{"formula": "tetragonal Hg2 Mg1 S1 Te2", "sg": "I-4m2", "xc": "GAM", "average volume per atom [A^3/atom]": 34}
{"formula": "CoCu11", "sg": "C2/m", "case": "+1.5% biaxial strain in the (010) plane", "xc": "SevenNet-0 (machine-learned potential)", "average volume per atom [A^3/atom]": 12}
{"formula": "PbGa2Se2Te2", "sg": "Cccm", "xc": "WC", "average volume per atom [A^3/atom]": 28}
{"formula": "tetragonal Cs1 La1 O6 Ti2", "sg": "P4/mmm", "xc": "r²SCAN", "average volume per atom [A^3/atom]": 13}